Computed values

1. Hf3SiO8 (Immm), +1.6% uniaxial strain along [010]: GGA-PBEsol energy relative to the unstrained cell 3.666 meV/atom, uniaxial stress, positive in tension 6.723 GPa
2. PtZrS$_{4}$ (C2/m, No. 12): PBE+D3(BJ) formation energy -1.0 eV per atom
3. MgZnSeTe (R3m): GLLB-SC mean electron effective mass 0.15 electron masses
4. cubic perovskite ZrPbO$_{3}$, at a pressure of 2 GPa: GGA-PBEsol (remark: without LO-TO splitting) highest zone-center phonon frequency 573 cm⁻¹